When bismuth incorporated on the gallium sublattice in monoclinic Ga2O3 (in its lowest form at each charge) is calculated with HSE (remark: not checked against measurements), the relaxation volume at charge +1, Fermi level at the top of the valence band is 13.7 Å^3 and the relaxation volume for q = +1, EF at the CBM is 21.1 Å^3.

When dissociation of adsorbed HCl into Cl* and H* on Rh(111) at a Cl precoverage of 4.0 nm⁻² (1.01 nm² cell) is calculated with RPBE//rev-vdW-DF2 (remark: the saddle is mainly another motion than the bond's breaking), the reverse activation barrier from the separately adsorbed products is 0.87 eV.

When In adatom on free-standing graphene with a F-passivated six-atom pore (one ring missing), one F on each of the 6 rim atoms is calculated with rev-vdW-DF2 on r²SCAN+rVV10 geometries (remark: the same calculation in r2SCAN+rVV10 missed its lab check; a lower state that displaces an atom of the sheet isn't counted), the binding strength at the deepest site, measured from the isolated atom (positive if bound) is 1.04 eV and the energy at the global minimum site vs. adatom on the pristine sheet is -0.09 eV.

When the gas-phase dissociation RuMeCl3 → RuMeCl2 + Cl is calculated with CCSD(T)//ωB97X-D3(BJ) (remark: not checked against measurements; some of this molecule's thresholds have a large triples correction; a ground state's spin is unsure), the 0 K bond dissociation energy is 2.48 eV.

We ran HSE06-D3(BJ)//r²SCAN+rVV10 with a ωB97M-V cluster correction on the etch step (*O)3SiBr + HF(g) + H2O(g) → (*O)3SiF + HBr(g) + H2O(g) (HF replacing Br, with H2O as the proton's relay) on hydroxylated α-cristobalite SiO2(101) (4.9 OH/nm², single silanols) (1.63 nm² cell) (remark: r2SCAN+rVV10 missed its lab check on barriers; a higher saddle may lie on the way; a lower path may exist; the saddle covers only part of the step) and found that its activation energy from the adsorbed state is 1.35 eV, its ETS (relative to separated reactants) is 0.10 eV and its activation barrier in the backward direction from an intermediate is 1.37 eV.

We ran harmonic transition-state theory on r²SCAN+rVV10//rev-vdW-DF2 on the reaction H2O* + O* → 2 OH* on Ru(0001) precovered with 9.8 CO per nm² (1.02 nm² cell) (remark: the same calculation in rev-vdW-DF2 missed its lab check on clean surfaces' barriers) and found that its log10 of the forward reaction rate per site in s⁻¹ at unit coverages and 200 °C is 6.6, its log10 of the forward reaction rate per site in s⁻¹ at unit coverages and 300 °C is 7.6, its log10 of the forward reaction rate per site in s⁻¹ at unit coverages and 400 °C is 8.4 and its log10 of the backward rate constant in site⁻¹ s⁻¹ at 300 °C and unit coverages is 6.8.

When the reaction SiH4* → SiH3* + H* on Si-terminated ZrSi2(021) (axes c < a < b) is calculated with harmonic transition-state theory on rev-vdW-DF2 (remark: this method missed its lab check on barriers; DFT didn't follow the whole path), the log10 of the forward rate coefficient in s⁻¹ at 200 °C is 10.3, the log10 of the forward rate coefficient in s⁻¹ at 300 °C is 10.5, the log10 of the forward rate coefficient in s⁻¹ at 400 °C is 10.7, the log10 of the backward rate constant in site⁻¹ s⁻¹ at 300 °C and unit coverages is -0.4 and the log10 of the reactive sticking coefficient at 300 °C is -1.6.

When vacancy-compensated Mn-doped Pca2₁ ZrO2, Mn on 6.25% of cation sites and vacancies on 3.12% of O sites (stress-free, one quasi-random Zr30Mn2O62 cell, uniform polarization reversal through the tetragonal structure) is calculated with r²SCAN+rVV10 (remark: not checked against measurements; probably an upper bound), the switching barrier Eb is 27.9 meV per formula unit.

When single Au atom on suspended monolayer h-BN with a B monovacancy, 2% biaxial tension applied (where it lands, in a periodic sheet of 71 atoms) is calculated with HSE06+rVV10 on r²SCAN+rVV10 geometries, the ε_HOMO relative to E_vac on the atom's side is -6.11 eV and the E_LUMO − E_vac (atom side) is -3.64 eV.

We ran r²SCAN+rVV10//rev-vdW-DF2 on the reaction MoH2Cp2* + H* → MoH2(Cp)* + CpH* on Mo(110) precovered with 11.4 H per nm² (1.75 nm² cell) (remark: the same calculation in rev-vdW-DF2 missed its lab check on clean surfaces' barriers; an adsorbed state may be short-lived; the barrier may be far too high, as the path may not begin at the reactant's lowest pose; the barrier may be too low, as DFT didn't follow the whole path; DFT didn't follow the whole path) and found that its activation energy relative to the separately adsorbed reactants is 1.95 eV.

When a free-standing (001) film of 6 cation layers cut from θ (C2/m) Al2O3 (indexed on a 11.8 × 2.9 × 5.6 Å cell, 2×1 cell, with 1 × (O replaced by 2 Cl) on each face per 34 Å² cell) is calculated with r²SCAN+rVV10 (remark: not checked against measurements), the eff. coordination no., cation layer 1 from the surface, avg. of both faces is 4.5, the eff. coordination no., cation layer 2 from the surface, avg. of both faces is 4.9 and the eff. coordination no., cation layer 3 from the surface, avg. of both faces is 4.9.

We ran HSE on chromium incorporated on the silicon sublattice in α-N4Si3 (on the 6c site with 4 N neighbours at a mean 1.74 Å) (remark: this method missed its lab check on levels) and found that its zero-phonon line (ZPL) for electron capture at q = 0 is 3.20 eV, its Franck–Condon relaxation energy on electron trapping by the 0 charge state is 0.91 eV, its average phonon energy for electron capture in charge state 0 is 107 meV, its lower bound on the Huang–Rhys factor S for electron capture in charge state 0 is 8.5, its classical NMP barrier (e⁻ capture, initial charge state 0) is 1.44 eV and its photoluminescence peak energy for radiative recombination of a conduction-band electron with the defect in charge state 0 is 2.29 eV.